DFT results

Compound	Method	Remark	Thermodynamic energy threshold E_thr at 0 K [eV]
gas-phase DEA reaction OsF3 + e⁻ → OsF2 + F⁻	PBE0-D3(BJ)//ωB97X-D3(BJ)	not checked against measurements	0.51
gas-phase dissociative electron attachment e⁻ + TiCp(NMe2) → TiCp + NMe2⁻	PBE0-D3(BJ)//ωB97X-D3(BJ)	not checked against measurements; a ground state's spin is unsure	3.17